trigonal BaNiIO6 (No. 149) by r2SCAN meta-GGA => volume 14.6 Å³/atom
cubic BaCuP (No. 198) by r2SCAN meta-GGA => energy above hull 20 meV/atom, cohesive energy 3.97 eV/atom, density 5.57 g/cm³
cubic ScZrCuZn (No. 216) by r2SCAN meta-GGA => permittivity at 633 nm (ε1) -2.2, permittivity at 633 nm (ε2) 12
C15H16N4O (P-1) by r²SCAN+rVV10 => mean electron mass 9.60 m_e